Simulation summary

Calculations on CuMnCrS4 in Imma with r2SCAN yield an energy of formation of -0.86 eV per atom. With r2SCAN, we obtain for AgAlCr4Se8 in F-43m an energy of formation of -0.82 eV per atom. With r2SCAN+rVV10, we obtain for NbS2F2 in P-1 an energy of formation of -2.07 eV per atom. Calculations on indium(II) sulfide in P63/mmc with r2SCAN+rVV10 yield an energy of formation of -0.69 eV per atom. When InS (Pnnm) is measured, the formation enthalpy is -138.1 kJ/mol (298.15 K). With r2SCAN+U, we obtain for WO2F in C2/c an energy of formation of -2.28 eV per atom. Calculations on Y2AlVO6 in P21/c with r2SCAN+U yield an energy of formation of -3.50 eV per atom. With r2SCAN+rVV10, we obtain for PbSbF7 in P-1 an energy of formation of -2.61 eV per atom. With r2SCAN, we obtain for Na2LiAlP2 in Cmce an energy of formation of -0.78 eV per atom.